DFT results

r2SCAN with spin–orbit coupling gives electrons in Sr3In(BO3)3 [R-3] a Seebeck coefficient at 600 K (doping 1e+18 per cm³) of -519 μV/K, a Seebeck coefficient at 600 K (doping 1e+19 per cm³) of -322 μV/K, a Seebeck coefficient at 600 K (doping 1e+20 per cm³) of -143 μV/K and a Seebeck coefficient at 600 K (doping 1e+21 per cm³) of -31 μV/K.
HSE06 with spin–orbit coupling predicts that hole-type charge carriers in Mg3HfTi2N6 [C2/m] has a Seebeck coefficient at 600 K (doping 1e+18 per cm³) of 608 μV/K, a Seebeck coefficient at 600 K (doping 1e+19 per cm³) of 411 μV/K, a Seebeck coefficient at 600 K (doping 1e+20 per cm³) of 230 μV/K and a Seebeck coefficient at 600 K (doping 1e+21 per cm³) of 111 μV/K.
HSE06 with spin–orbit coupling predicts that hole-type charge carriers in barite-type BaBeF4 (remark: The holes are so heavy that they may hop rather than move in bands, which the calculation assumes) has a Seebeck coefficient at 600 K (doping 1e+18 per cm³) of 907 μV/K, a Seebeck coefficient at 600 K (doping 1e+19 per cm³) of 709 μV/K, a Seebeck coefficient at 600 K (doping 1e+20 per cm³) of 510 μV/K and a Seebeck coefficient at 600 K (doping 1e+21 per cm³) of 312 μV/K.
HSE06 with spin–orbit coupling predicts that electron carriers in YB2C2 [P4/mbm] has a Seebeck coefficient at 600 K (doping 1e+18 per cm³) of -9 μV/K, a Seebeck coefficient at 600 K (doping 1e+19 per cm³) of -9 μV/K, a Seebeck coefficient at 600 K (doping 1e+20 per cm³) of -8 μV/K and a Seebeck coefficient at 600 K (doping 1e+21 per cm³) of -7 μV/K.
r2SCAN with spin–orbit coupling gives hole-type charge carriers in rhombohedral alite (Ca3SiO5) a Seebeck coefficient at 600 K (doping 1e+18 per cm³) of 754 μV/K, a Seebeck coefficient at 600 K (doping 1e+19 per cm³) of 555 μV/K, a Seebeck coefficient at 600 K (doping 1e+20 per cm³) of 357 μV/K and a Seebeck coefficient at 600 K (doping 1e+21 per cm³) of 164 μV/K.
r2SCAN with spin–orbit coupling gives electrons in NaYTiO4 [Pbcm] a Seebeck coefficient at 600 K (doping 1e+18 per cm³) of -632 μV/K, a Seebeck coefficient at 600 K (doping 1e+19 per cm³) of -434 μV/K, a Seebeck coefficient at 600 K (doping 1e+20 per cm³) of -236 μV/K and a Seebeck coefficient at 600 K (doping 1e+21 per cm³) of -60 μV/K.
r2SCAN with spin–orbit coupling predicts that electron carriers in Nb2C [P-3m1] (remark: The undoped crystal's own electrons and holes change the coefficient by 10 μV/K or more up to 10²¹ per cm³ at 300 K, up to 10²¹ at 600 K and up to 10²¹ at 900 K, and the second set's often at heavier doping and lower temperature too. Those values hang on the overlap, and on giving electrons and holes the same relaxation time. r2SCAN can close a real gap. HSE06 gives these bands no gap) has a Seebeck coefficient at 600 K (doping 1e+18 per cm³) of -38 μV/K, a Seebeck coefficient at 600 K (doping 1e+19 per cm³) of -38 μV/K, a Seebeck coefficient at 600 K (doping 1e+20 per cm³) of -38 μV/K and a Seebeck coefficient at 600 K (doping 1e+21 per cm³) of -41 μV/K.
r2SCAN with spin–orbit coupling gives holes in BaTi2O5 [Pnma] (remark: The holes are so heavy that they may hop rather than move in bands, which the calculation assumes) a Seebeck coefficient at 600 K (doping 1e+18 per cm³) of 813 μV/K, a Seebeck coefficient at 600 K (doping 1e+19 per cm³) of 614 μV/K, a Seebeck coefficient at 600 K (doping 1e+20 per cm³) of 416 μV/K and a Seebeck coefficient at 600 K (doping 1e+21 per cm³) of 215 μV/K.
r2SCAN with spin–orbit coupling gives electrons in Ba(N3)2 [P21/m] a Seebeck coefficient at 600 K (doping 1e+18 per cm³) of -635 μV/K, a Seebeck coefficient at 600 K (doping 1e+19 per cm³) of -437 μV/K, a Seebeck coefficient at 600 K (doping 1e+20 per cm³) of -241 μV/K and a Seebeck coefficient at 600 K (doping 1e+21 per cm³) of -80 μV/K.
HSE06 with spin–orbit coupling predicts that hole-type charge carriers in CdZnSi2As4 [I-4] has a Seebeck coefficient at 600 K (doping 1e+18 per cm³) of 577 μV/K, a Seebeck coefficient at 600 K (doping 1e+19 per cm³) of 382 μV/K, a Seebeck coefficient at 600 K (doping 1e+20 per cm³) of 210 μV/K and a Seebeck coefficient at 600 K (doping 1e+21 per cm³) of 92 μV/K.
HSE06 with spin–orbit coupling gives electron carriers in SnP3 [R-3m] a Seebeck coefficient at 600 K (doping 1e+18 per cm³) of 5 μV/K, a Seebeck coefficient at 600 K (doping 1e+19 per cm³) of 5 μV/K, a Seebeck coefficient at 600 K (doping 1e+20 per cm³) of 5 μV/K and a Seebeck coefficient at 600 K (doping 1e+21 per cm³) of 7 μV/K.
HSE06 with spin–orbit coupling gives electrons in Tl3TaS4 [I-43m] a Seebeck coefficient at 600 K (doping 1e+18 per cm³) of -595 μV/K, a Seebeck coefficient at 600 K (doping 1e+19 per cm³) of -398 μV/K, a Seebeck coefficient at 600 K (doping 1e+20 per cm³) of -211 μV/K and a Seebeck coefficient at 600 K (doping 1e+21 per cm³) of -95 μV/K.
r2SCAN with spin–orbit coupling predicts that electron carriers in Pr2Ti2O5S2 [I4/mmm] (remark: The undoped crystal's own electrons and holes change the coefficient by 10 μV/K or more up to 10¹⁸ per cm³ at 900 K, and the second set's often at heavier doping and lower temperature too. Those values hang on the gap, and on giving electrons and holes the same relaxation time. r2SCAN usually makes a gap too narrow. In the DFT code and without spin-orbit coupling, HSE06 gives these bands a gap of 2.05 eV) has a Seebeck coefficient at 600 K (doping 1e+18 per cm³) of -634 μV/K, a Seebeck coefficient at 600 K (doping 1e+19 per cm³) of -436 μV/K, a Seebeck coefficient at 600 K (doping 1e+20 per cm³) of -239 μV/K and a Seebeck coefficient at 600 K (doping 1e+21 per cm³) of -62 μV/K.
HSE06 with spin–orbit coupling predicts that hole-type charge carriers in ZnIn3AsTe4 [P1] has a Seebeck coefficient at 600 K (doping 1e+18 per cm³) of 549 μV/K, a Seebeck coefficient at 600 K (doping 1e+19 per cm³) of 353 μV/K, a Seebeck coefficient at 600 K (doping 1e+20 per cm³) of 172 μV/K and a Seebeck coefficient at 600 K (doping 1e+21 per cm³) of 55 μV/K.
HSE06 with spin–orbit coupling gives hole-type charge carriers in BaMgPF [P4/nmm] a Seebeck coefficient at 600 K (doping 1e+18 per cm³) of 723 μV/K, a Seebeck coefficient at 600 K (doping 1e+19 per cm³) of 525 μV/K, a Seebeck coefficient at 600 K (doping 1e+20 per cm³) of 328 μV/K and a Seebeck coefficient at 600 K (doping 1e+21 per cm³) of 146 μV/K.
r2SCAN with spin–orbit coupling predicts that hole-type charge carriers in perovskite HoScO3 has a Seebeck coefficient at 600 K (doping 1e+18 per cm³) of 711 μV/K, a Seebeck coefficient at 600 K (doping 1e+19 per cm³) of 513 μV/K, a Seebeck coefficient at 600 K (doping 1e+20 per cm³) of 320 μV/K and a Seebeck coefficient at 600 K (doping 1e+21 per cm³) of 157 μV/K.
HSE06 with spin–orbit coupling gives electron carriers in LaBi5O9 [Cm] a Seebeck coefficient at 600 K (doping 1e+18 per cm³) of -633 μV/K, a Seebeck coefficient at 600 K (doping 1e+19 per cm³) of -434 μV/K, a Seebeck coefficient at 600 K (doping 1e+20 per cm³) of -237 μV/K and a Seebeck coefficient at 600 K (doping 1e+21 per cm³) of -71 μV/K.
r2SCAN with spin–orbit coupling predicts that electron carriers in antiperovskite Ca3BiN [Pm-3m] (remark: The undoped crystal's own electrons and holes change the coefficient by 10 μV/K or more up to 10¹⁸ per cm³ at 600 K and up to 10¹⁹ at 900 K, and the second set's often at heavier doping and lower temperature too. Those values, of which some even have their sign reversed, hang on the gap, and on giving electrons and holes the same relaxation time. r2SCAN usually makes a gap too narrow. HSE06 gives these bands a gap of 0.63 eV) has a Seebeck coefficient at 600 K (doping 1e+18 per cm³) of -311 μV/K, a Seebeck coefficient at 600 K (doping 1e+19 per cm³) of -304 μV/K, a Seebeck coefficient at 600 K (doping 1e+20 per cm³) of -138 μV/K and a Seebeck coefficient at 600 K (doping 1e+21 per cm³) of -46 μV/K.
HSE06 with spin–orbit coupling predicts that holes in Sr2Al2GeO7 [P21] (remark: The holes are so heavy that they may hop rather than move in bands, which the calculation assumes) has a Seebeck coefficient at 600 K (doping 1e+18 per cm³) of 782 μV/K, a Seebeck coefficient at 600 K (doping 1e+19 per cm³) of 584 μV/K, a Seebeck coefficient at 600 K (doping 1e+20 per cm³) of 386 μV/K and a Seebeck coefficient at 600 K (doping 1e+21 per cm³) of 188 μV/K.
HSE06 with spin–orbit coupling predicts that electrons in MgZnSnSe4 [I-4] has a Seebeck coefficient at 600 K (doping 1e+18 per cm³) of -388 μV/K, a Seebeck coefficient at 600 K (doping 1e+19 per cm³) of -201 μV/K and a Seebeck coefficient at 600 K (doping 1e+20 per cm³) of -78 μV/K.
HSE06 with spin–orbit coupling gives holes in AgAsSeO6 [P312] a Seebeck coefficient at 600 K (doping 1e+18 per cm³) of 812 μV/K, a Seebeck coefficient at 600 K (doping 1e+19 per cm³) of 614 μV/K, a Seebeck coefficient at 600 K (doping 1e+20 per cm³) of 415 μV/K and a Seebeck coefficient at 600 K (doping 1e+21 per cm³) of 219 μV/K.
HSE06 with spin–orbit coupling gives holes in Y3WB7 [Cmcm] a Seebeck coefficient at 600 K (doping 1e+18 per cm³) of -15 μV/K, a Seebeck coefficient at 600 K (doping 1e+19 per cm³) of -14 μV/K, a Seebeck coefficient at 600 K (doping 1e+20 per cm³) of -6 μV/K and a Seebeck coefficient at 600 K (doping 1e+21 per cm³) of 49 μV/K.
r2SCAN with spin–orbit coupling predicts that holes in K2Zn(H2P2O7)2·2H2O [P-1] (remark: The holes are so heavy that they may hop rather than move in bands, which the calculation assumes) has a Seebeck coefficient at 600 K (doping 1e+18 per cm³) of 767 μV/K, a Seebeck coefficient at 600 K (doping 1e+19 per cm³) of 569 μV/K, a Seebeck coefficient at 600 K (doping 1e+20 per cm³) of 370 μV/K and a Seebeck coefficient at 600 K (doping 1e+21 per cm³) of 171 μV/K.
r2SCAN with spin–orbit coupling predicts that hole-type charge carriers in Cu2HgGeTe2Se2 [C2] (remark: The undoped crystal's own electrons and holes change the coefficient by 10 μV/K or more up to 10¹⁹ per cm³ at 300 K, up to 10²⁰ at 600 K and up to 10²⁰ at 900 K, and the second set's often at heavier doping and lower temperature too. Those values, of which some even have their sign reversed, hang on the overlap, and on giving electrons and holes the same relaxation time. r2SCAN can close a real gap. HSE06 gives these bands a gap of 0.34 eV) has a Seebeck coefficient at 600 K (doping 1e+18 per cm³) of -64 μV/K, a Seebeck coefficient at 600 K (doping 1e+19 per cm³) of -39 μV/K, a Seebeck coefficient at 600 K (doping 1e+20 per cm³) of 124 μV/K and a Seebeck coefficient at 600 K (doping 1e+21 per cm³) of 90 μV/K.